[r2SCAN+D3(BJ)] monoclinic ordered In0.5Ga0.5S0.5Se0.5 in C2/m, substitutional P impurity at the S site (PS), 1 of 6 replaced: ΔE_sub = 2.2 eV
[PBEsol] 3R-LaCuO2, substitutional Fe impurity at the Cu site (FeCu), 1 of 8 replaced: ΔE_sub = 0.8 eV
[r2SCAN+rVV10] Pb4SnS4Se in C2, In substituting for Sn, 1 in 5 (remark: doubtful: the cells may differ in a second way, such as a distortion that only some of them made, so their differences needn't come from the stated change): ΔE_sub = 0.0 eV
[MACE-MPA-0 (machine-learned potential)] trigonal ordered Ge0.75Si0.25 in P3m1, substitutional P impurity at the Si site (PSi) (site 1 of 4), 1 of 12 replaced: ΔE_sub = 0.0 eV